First-principles data

Crystal, System, Theory, Remark, Average length of the stretching bonds [Å]
α-cristobalite SiO2(101) with 4.9 single silanols per nm², "band of the O-H stretch of OH bonded to Hf and Si (one mode per cell) at the reacting site after the step O-HfCl3* + MeNH2 → O-HfCl2(NHMe)* + HCl (earlier: HfCl4 binds at O-H and loses Cl as HCl), 1.6 nm² cell", PBEsol, another conformer than in r2SCAN+rVV10; the product may have lower forms, 0.984